| compound | symmetry | case | measured | method | remark | result |
|---|---|---|---|---|---|---|
| tetragonal Hg4SSe2Te | P-4m2, tetragonal | - | - | GGA-PBEsol | without LO-TO splitting | highest zone-center phonon frequency 221 cm⁻¹ |
| cubic MgZr2In | Fm-3m, cubic | - | - | GGA-PBEsol | doubtful: the cell is unstable against strain in DFT | elastic constant C11 80.45 GPa; elastic constant C12 98.60 GPa; elastic constant C44 67.58 GPa |
| rhombohedral Al3BP4 | R3m, rhombohedral | - | - | r²SCAN | - | theoretical band gap 1.4 eV |
| Na2SiS3 | Cmc21 | - | - | HSE06 | - | theoretical band gap 4.2 eV |
| A15 Mo3Sn | Pm-3n | +0.8% biaxial strain in the (110) plane | - | HSE06 | - | volume 16 Å³ per atom |
| trigonal LiYS2 | P3m1, trigonal | - | - | HSE06 | doubtful: it includes the strain energy of another functional's geometry | formation energy -2.0 eV per atom |
| cubic Mn3Pt | Pm-3m, cubic | - | - | optB86b-vdW | - | net magnetic moment 0.5 μB per atom |
| cubic ZrNi2In | Fm-3m, cubic | in the TiNi2In lattice | - | r²SCAN | - | density of states within about 0.2 eV of the Fermi level 0.723 states/eV per atom; mean Fermi velocity 3.614 10⁵ m/s; largest spin moment on one atom 0.000 μB |
| Mg2Zn2S3Se | Pm | +0.8% uniaxial strain along [010] | - | r²SCAN | - | energy relative to the unstrained cell 0.310 meV/atom; uniaxial stress, positive in tension 0.564 GPa |
| rhombohedral BiInSe2 | R3m, rhombohedral | - | - | r²SCAN | - | formation energy -0.4 eV per atom |
| orthorhombic MgSnO3 | Cmcm, orthorhombic | - | MgSnO3 (phase not stated): optical gap 3.38 eV (film, direct allowed, spray-deposited from 1:1 Mg:Sn solution, annealed at 500 C, Tauc plot) | LDA | - | theoretical band gap 2.1 eV |
| orthorhombic TaSi2 | Cmcm, orthorhombic | - | - | HSE06 | without LO-TO splitting | highest zone-center phonon frequency 446 cm⁻¹ |